## initially bare Mo(100), after adsorbing 7.6 H per nm², 0.79 nm² cell
r2SCAN+rVV10 results
remark: from a provisional projection; r2SCAN+rVV10's magnetism here may be an artefact
pre-modification mean ICOHP of the Mo-Mo back bonds that survive, at surface Mo that becomes bonded to 1 added H: -2.18 eV
final-state average ICOHP of the unbroken back bonds to Mo of surface Mo atoms having 1 added H neighbours: -1.93 eV

## Cl-decorated MoS2 single layer, 8.6 Cl adatoms per nm², 1.40 nm² supercell
r2SCAN+rVV10 results
remark: a rebuilt layer, which a real surface needn't reach; from a provisional projection; its electronic state is in doubt
avg. ICOHP (S–Mo back bonds, intact), before modification, surface S binding 1 added Cl: -3.46 eV
⟨ICOHP⟩ of intact S–Mo backbonds, after modification, surface S with 1 added Cl: -3.62 eV